crystal, space group, system, theory, result
HfSSe, C2/m, "two-dimensional structure, 3-layer", rev-vdW-DF2, E_vac − E_CBM 5.4 eV
hexagonal Y₂O₃, P3̄m1, "(112̄0) surface, 9.2-Å-thick slab", r2SCAN+D3(BJ)-ATM, ionization potential 4.3 eV
NbSnS₄, P2/m, -, DFT-LDA, electronic DOS in a window of about ±0.4 eV centered on the Fermi energy 0.359 states/eV per atom
WC-type MoP, -, -, GGA-PBE, electronic DOS in a window of about ±0.2 eV centered on the Fermi energy 0.384 states/eV per atom; mean Fermi speed 6.273 10⁵ m/s